First-principles data

- Pd8BiTe2 (space group C2/m): r2SCAN volume per atom 17.6 Å³ per atom